crystal  symmetry  system  theory  result
monoclinic ordered Hf₀.₅Ti₀.₅O₂ (010) surface  P2₁/m  slab thickness = 5.5 Å  DFT-PBE  ionization energy 7.38 eV
cubic ordered GaSb₀.₂₅P₀.₇₅  P4̄3m  -  DFT (LDA)  electron effective mass m* 0.08 m₀
rhombohedral TlSbPBr (112̄0) surface  R3m  slab thickness = 4.0 Å  DFT-PBEsol  E_vac − E_CBM 3.59 eV
tetragonal CoNiSi₄  I4₁/amd  -  DFT-PBEsol  formation energy from the elements -0.56 eV atom⁻¹